| formula | symmetry | system | theory | remark | result |
|---|---|---|---|---|---|
| SFMO | P4/mmm | - | TPSS | doubtful: it includes the strain energy of another functional's geometry | formation energy per atom -2.30 eV/atom |
| Mo3RuIrPt | Amm2 | at 16 GPa | r2SCAN meta-GGA | - | N(E) within ~0.4 eV of EF 0.713 states/eV per atom |